Simulation summary

At the r2SCAN+rVV10 level, an F atom (bonded to Mo) of intact adsorbed MoF6 on uncovered (0001) face of ruthenium (coverage = 0.99/nm2) (remark: at best metastable, as a reacted form is lower) shows a F–Mo bond length of 1.88 Å and a height above the topmost non-hydrogen atom of the adsorbate-free surface of 3.9 Å.
According to r2SCAN+rVV10, an F atom (in F5Mo; bonded to Mo; one of 3 alike) of the adsorbed product of the step MoF6 → MoF5* + F* on bare Ir(111) (coverage 0.98 per nm²) (remark: the product may have lower forms) has a F–Mo bond length of 1.84 Å and a height above the topmost non-hydrogen atom of the adsorbate-free surface of 3.2 Å.